First-principles data

nickel(II) telluride (NiTe) (R-3m, #166), geometry optimized at the r²SCAN level / LAK (remark: without dispersion, so weakly bound layers or chains may lie too far apart) / ρ₀λ product along a (constant mean free path approximation) 10.1 ×10⁻¹⁶ Ω m² / ρλ along the c axis at constant λ 17.0 ×10⁻¹⁶ Ω m² / product of bulk resistivity and electron mean free path ρ0λ (constant λ, conductivity averaged over directions) 11.7 ×10⁻¹⁶ Ω m²
La3HfBi5 intermetallic (P6_3/mcm, #193), geometry optimized at the r²SCAN level / LAK (remark: without dispersion, so weakly bound layers or chains may lie too far apart) / ρ₀λ product along a (constant mean free path approximation) 80.1 ×10⁻¹⁶ Ω m² / ρλ along the c axis at constant λ 20.7 ×10⁻¹⁶ Ω m² / product of bulk resistivity and electron mean free path ρ0λ (constant λ, conductivity averaged over directions) 41.0 ×10⁻¹⁶ Ω m²
L10 TiGa (P4/mmm, #123) / TASK (remark: not checked against measurements) / ρ₀λ product along a (constant mean free path approximation) 9.01 ×10⁻¹⁶ Ω m² / ρλ along the c axis at constant λ 12.2 ×10⁻¹⁶ Ω m² / orientation-averaged ρ₀λ figure of merit in the constant-mean-free-path approximation 9.87 ×10⁻¹⁶ Ω m²
Y2Au2In intermetallic (P4/mbm, #127), geometry optimized at the r²SCAN level / LAK / ρ₀λ product along a (constant mean free path approximation) 27.3 ×10⁻¹⁶ Ω m² / ρλ along the c axis at constant λ 9.22 ×10⁻¹⁶ Ω m² / product of bulk resistivity and electron mean free path ρ0λ (constant λ, conductivity averaged over directions) 16.5 ×10⁻¹⁶ Ω m²
tantalum nitride Ta4N5 (I4/m, #87), geometry optimized at the r²SCAN level / r2SCAN+SOC / ρ₀λ product along a (constant mean free path approximation) 38.4 ×10⁻¹⁶ Ω m² / ρλ along the c axis at constant λ 7.16 ×10⁻¹⁶ Ω m² / product of bulk resistivity and electron mean free path ρ0λ (constant λ, conductivity averaged over directions) 15.7 ×10⁻¹⁶ Ω m²
lithium silver germanide Li2AgGe (R-3m, #166), geometry optimized at the r²SCAN level / r2SCAN+SOC / ρ₀λ product along a (constant mean free path approximation) 17.1 ×10⁻¹⁶ Ω m² / ρλ along the c axis at constant λ 73.2 ×10⁻¹⁶ Ω m² / product of bulk resistivity and electron mean free path ρ0λ (constant λ, conductivity averaged over directions) 23.0 ×10⁻¹⁶ Ω m²
Zr4NiP (P4/mcc), r2SCAN structure / HSE06 / ρ₀λ product along a (constant mean free path approximation) 22.4 ×10⁻¹⁶ Ω m² / ρλ along the c axis at constant λ 15.3 ×10⁻¹⁶ Ω m² / product of bulk resistivity and electron mean free path ρ0λ (constant λ, conductivity averaged over directions) 19.4 ×10⁻¹⁶ Ω m²
Li2Pt (P6/mmm) / r2SCAN (VASP) (remark: not checked against measurements; the lattice has imaginary phonons at 295 K in one or more functionals) / ρ₀λ product along a (constant mean free path approximation) 26.2 ×10⁻¹⁶ Ω m² / ρλ along the c axis at constant λ 6.72 ×10⁻¹⁶ Ω m² / orientation-averaged ρ₀λ figure of merit in the constant-mean-free-path approximation 13.3 ×10⁻¹⁶ Ω m²
orthorhombic TiNiSi (Pnma, #62), r²SCAN meta-GGA geometry, axes labelled c, a, b from longest to shortest / LAK / ρ₀λ product along a (constant mean free path approximation) 140 ×10⁻¹⁶ Ω m² / b-axis ρ₀λ figure of merit in the constant-mean-free-path approximation 81.4 ×10⁻¹⁶ Ω m² / ρλ along the c axis at constant λ 138 ×10⁻¹⁶ Ω m² / product of bulk resistivity and electron mean free path ρ0λ (constant λ, conductivity averaged over directions) 113 ×10⁻¹⁶ Ω m²
lithium calcium silicide LiCaSi2 (Pnma, #62), r²SCAN meta-GGA geometry, axes labelled c, a, b from longest to shortest / PBEsol / ρ₀λ product along a (constant mean free path approximation) 33.9 ×10⁻¹⁶ Ω m² / b-axis ρ₀λ figure of merit in the constant-mean-free-path approximation 16.4 ×10⁻¹⁶ Ω m² / ρλ along the c axis at constant λ 43.7 ×10⁻¹⁶ Ω m² / product of bulk resistivity and electron mean free path ρ0λ (constant λ, conductivity averaged over directions) 26.5 ×10⁻¹⁶ Ω m²
D022 TaPd3, geometry optimized at the r²SCAN level / PBEsol / ρ₀λ product along a (constant mean free path approximation) 14.0 ×10⁻¹⁶ Ω m² / ρλ along the c axis at constant λ 17.6 ×10⁻¹⁶ Ω m² / product of bulk resistivity and electron mean free path ρ0λ (constant λ, conductivity averaged over directions) 15.1 ×10⁻¹⁶ Ω m²
A15 Mo3Ga, geometry optimized at the r²SCAN level / HSE06 / ρλ at constant λ 13.1 ×10⁻¹⁶ Ω m²